Calculated properties

Compound  Space group  System  Functional  Remark  E_form [eV/atom]
monoclinic NaScZn₄N₄  P2/m  -  PET-OMat-S (machine-learned potential)  -  -0.3
cubic VNiSi  F4̄3m  -  rev-vdW-DF2  doubtful: it includes the strain energy of another functional's geometry  -0.3
rhombohedral MoSn₃S₈  R3̄m  -  r²SCAN  -  -0.5
monoclinic TaNbW₂  C2/m  ordered, space group C2/m, 44% unlike pairs  PBE  -  -0.1
tetragonal CoIn₂Ni  P4/mmm  -  BLYP  doubtful: it includes the strain energy of another functional's geometry  0.2
Ti2TaWAl8  Imm2  -  PBEsol  -  -0.3
cubic WS₃  Pm3̄m  -  optB88-vdW  doubtful: it includes the strain energy of another functional's geometry  -0.2
orthorhombic Fe₃CoPt₄Ni₄  Pmm2  -  PBE  -  -0.2